First-principles data

ordered GaSe0.5S0.5, two-dimensional crystal by LDA -> theoretical bandgap energy 2.29 eV
AgSe (space group F-43m, No. 216) by GGA-PBEsol -> DOS near EF (about ±0.2 eV) 0.853 states/eV per atom, mean magnitude of the group velocity on the Fermi surface 5.252 10⁵ m/s
MgGeTi2O6 (space group R3, No. 146) by rev-vdW-DF2 -> density 4.334 g/cm3, average distance from each atom to its closest neighbor 1.939 Å, lattice parameter a 5.175 Å, cell parameter along the c axis 14.31 Å, ⟨dNN⟩ (Ti site, 6-fold coordination) 1.997 Å
ordered In0.5Ga0.5S (space group P3m1, No. 156) by HSE06@PBE -> theoretical bandgap energy 1.83 eV
KNCO (space group R3m, No. 160) by HSE06 -> theoretical smallest valence-to-conduction band gap at the same k-point 6.030 eV
Mg6BSi2 (space group P-62m, No. 189) by r²SCAN -> DOS at the Fermi level 0.167 states/eV per atom
fluorite-type Al2Cu (space group Fm-3m) by r²SCAN -> theoretical bandgap energy 0.00 eV; vs experiment: Al2Cu (Al2Cu type, I4/mcm): band gap 0 eV (a metal, no gap)
Pb2OF5 (space group C2/m), on the lattice of Sn2OF5 by GGA-PBEsol -> average distance from each atom to its closest neighbor 2.090 Å, average Pb-site bond length (first coordination sphere) 2.204 Å
CuInBr4 (space group C2/m, No. 12), at p = 1.5 GPa by PBE+D3(BJ) -> longest In–X distance (X = first-shell neighbor) 2.736 Å, (V − V0)/V0 -5.967 %
Sn3S2Se4 (space group C2/m, No. 12), (100) biaxial strain, ε∥ = +1.5%, ε⊥ = 0 by optB88-vdW -> strain energy 3.482 meV atom⁻¹, average in-plane stress (tensile positive) 1.338 GPa
ordered Ta0.5Nb0.5O2 (space group P-42_1m, No. 113) by PET-OMat-S (machine-learned potential) -> stiffness matrix element C44 64.25 GPa, Hill-averaged Poisson ratio 0.351, speed of sound (longitudinal, polycrystalline) 6.529 km s⁻¹, S-wave velocity of the polycrystalline material 3.125 km s⁻¹, θD^el 455.5 K
ordered MgGe0.5Si0.5O3 (space group R3, No. 146), (0001) in-plane biaxial strain of +2% by LDA -> theoretical bandgap energy 4.16 eV